Formula  Symmetry  System  Functional  Remark  Result
ordered Ge₂.₅Si₀.₅N₄  I4̄  substitutional O on the N site (next to 2 Ge and 1 Si), 6.25% O  r2SCAN  -  total spin moment per cell 0.999 μ_B; maximum local spin moment 0.338 μ_B
CdZnSSe  R3m  (11-20) surface, 8.1 Å film  PBEsol+D3(BJ)  -  ionisation energy 5.88 eV
Al₂Ga₃AsSb₄(100) slab  Imm2  4.3 Å film  PBEsol  -  E_vac − E_CBM 4.15 eV
ScVB2  P21/m  (010) surface, 9.2 Å film  PBE  doubtful: it includes the strain energy of another functional's geometry  surface energy γ 2.56 J/m^2